1. iridium platinum nickel silicide Ir3PtNi4Si8 in Pm, #6: mBEEF density of states within about 0.4 eV of the Fermi level 0.239 states/eV per atom
2. Mg-Ag-In compound Mg2Ag3In in Cmmm, #65, (010) slab, 20.8 Å thick film: r2SCAN density of states within about 0.2 eV of the Fermi level 0.275 states/eV per atom